GFN1-xTB (tight binding) predicts that hcp Ru (P63/mmc) (remark: without LO-TO splitting) has a highest optical phonon frequency at Γ of 200 cm⁻¹.
GGA-PBEsol predicts that monoclinic PbSi5C5Sn (Pm) has a mean distance between the lead site and the 4 closest atoms of 2.852 Å.